First-principles data

When LuNbAl4 (F-43m) is calculated with DFT (PBEsol) (remark: without LO-TO splitting), the highest-frequency Γ mode without LO–TO splitting is 500 cm^-1.
When ZrSn2Se6 (C2/m) is calculated with optB88-vdW, the V/N is 27.2 Å³ per atom.